DFT results

r²SCAN molecular dynamics run on initially bare β-Si3N4(10-10), then modified (added HF: 6.8 per nm²), recoil ejection of SiF2 from the surface, 13.9 eV of recoil energy imparted along the outward normal to the entire SiF₂ moiety, attached via 2 Si–N bonds with its Si lying 2.26 Å beneath the topmost atom, 1.32 nm² simulation cell, 0 K, single run finished: restoring force on SiF₂ at 8.44 fs = 6.98 eV/Å, restoring force on SiF₂ at 17.39 fs = 7.98 eV/Å, restoring force on SiF₂ at 30.89 fs = 7.50 eV/Å, restoring force on SiF₂ at 50.39 fs = 2.33 eV/Å, restoring force on SiF₂ at 80.39 fs = 0.03 eV/Å, restoring force on SiF₂ at 113.39 fs = 0.03 eV/Å